Computed values

Compound  Space group  Functional  Remark  Result
polar orthorhombic hafnia-structured HfO2 (110) with a Rh (001) overlayer  -  r²SCAN+rVV10 with HSE06 band edges  -  electron barrier height 3.14 eV
film of Al (110) on Ba2MgWO6 (110), coincidence cell 3  -  r²SCAN+rVV10 with HSE06 band edges  this method failed a lab check: a barrier's change between two metals on one substrate  electron barrier height 0.245 eV; hole barrier height 4.04 eV
Fe-Ni compound Fe5Ni4  I4/mmm  r2SCAN  -  formation energy -0.1 eV atom⁻¹
TiO2-terminated SrTiO3 (001) with a Pd (111) overlayer  -  r²SCAN+rVV10  this method failed a lab check: a work of adhesion's change between two substrates  interfacial work of separation 1.35 J/m2; work of adhesion (lesser of the work of separation and twice the metal surface energy) 1.35 J/m2; Young's contact angle 107 degrees
film of β-W (111) on Bi2Se3 (0001)  -  r²SCAN+rVV10 with HSE06 band edges  this method failed a lab check: a barrier's change between two metals on one substrate  hole barrier height 0.819 eV
interface between TiN and Cd2SeTe (001)  -  r2SCAN  -  interface energy E_int 1.25 J/m2
Fm-3m Al(110) on P63/mmc BaAgP(10-12), fit 3  -  r²SCAN+rVV10 with HSE06 band edges  this method failed a lab check: a barrier's change between two metals on one substrate  electron barrier height 0.536 eV; hole barrier height 0.198 eV
interface between Ga and ZnS (110)  -  r2SCAN  -  interface energy E_int 0.383 J/m2
ZnSe/MgS0.9375Se0.0625 on GaAs(001)  -  HSE06 + spin-orbit coupling  -  conduction-band edge of MgS0.9375Se0.0625 above that of ZnSe 0.547 eV; valence-band edge of ZnSe above that of MgS0.9375Se0.0625 1.48 eV; calculated energy gap of ZnSe 2.32 eV; calculated energy gap of MgS0.9375Se0.0625 4.35 eV
interface between Zn and BAs (110)  -  r²SCAN with HSE06 band edges  this method failed a lab check: a barrier's change between two contacts on one III–V crystal; this method failed a lab check: a barrier's change between two nitrides or other such compounds on Si or Ge  electron barrier height 1.57 eV; hole barrier height 0.195 eV
WTeSe on InSe  -  r²SCAN+rVV10 with HSE06 band edges  -  conduction-band edge of WTeSe above that of InSe 0.127 eV
InAs (100) deposited on MoO3 (100)  -  r²SCAN+rVV10  -  interfacial work of separation 0.323 J/m2; minimum distance across the interface d_min 2.39 angstrom; interface dipole potential -1.85 eV
monoclinic MoO2 (010) deposited on cubic ZrO2 (111), coincidence cell 2  -  r²SCAN+rVV10  this method failed a lab check: work of separation  interfacial work of separation 1.69 J/m2
InOBr on In2Se3-down  -  r²SCAN+rVV10  -  areal binding energy 9.98 meV Å⁻²; d_int 3.48 angstrom; interface dipole energy -0.00167 eV
Bi (01-15) deposited on tetragonal PbTiO3 (100)  -  r²SCAN+rVV10  this method failed a lab check: work of separation  interfacial work of separation 0.389 J/m2
film of Ti2GaN (0001) on OsAs2 (010)  -  r²SCAN+rVV10 with HSE06 band edges  this method failed a lab check: a barrier's change between two metals on one substrate  electron barrier height 0.0880 eV; hole barrier height 1.17 eV
Rb2O (100) covered by SnSe (010) [Cmcm]  -  r²SCAN+rVV10 with HSE06 band edges  -  valence-band edge of SnSe above that of Rb2O 0.0257 eV; conduction-band edge of SnSe above that of Rb2O -2.23 eV
P-31c Ti3O(0001) on Fm-3m Cu(111)  -  r²SCAN+rVV10  -  interfacial work of separation 4.12 J/m2; minimum distance across the interface d_min 2.44 angstrom; work function of Ti3O minus that of Cu -0.148 eV
I4/m Hf5Te4(100) on F-43m TaRuSb(110)  -  r²SCAN+rVV10 with HSE06 band edges  this method failed a lab check: a barrier's change between two metals on one substrate  electron barrier height 0.802 eV; hole barrier height 0.445 eV
tetragonal BaTiO3 (110) deposited on RuSi (110)  -  r²SCAN+rVV10  -  interfacial work of separation 1.69 J/m2; minimum distance across the interface d_min 1.66 angstrom; interface dipole potential -1.46 eV
Fd-3m LiGa(110) on R3m GeTe(11-20)  -  r²SCAN+rVV10  -  minimum distance across the interface d_min 2.66 angstrom; interface dipole potential -0.122 eV
film of Bi2Ir2O7 (110) on BaZrO3 (110)  -  r²SCAN+rVV10 with HSE06 band edges  this method failed a lab check: a barrier's change between two metals on one substrate  electron barrier height 2.03 eV; hole barrier height 2.65 eV
Sc2O3 (110) with a Pd (001) overlayer  -  r²SCAN+rVV10  this method failed a lab check: a work of adhesion's change between two substrates  interfacial work of separation 1.36 J/m2; work of adhesion (lesser of the work of separation and twice the metal surface energy) 1.36 J/m2; Young's contact angle 111 degrees
film of Sc3InN (100) on NiSi3P4 (100)  -  r²SCAN+rVV10 with HSE06 band edges  this method failed a lab check: a barrier's change between two metals on one substrate  electron barrier height 0.568 eV; hole barrier height 0.344 eV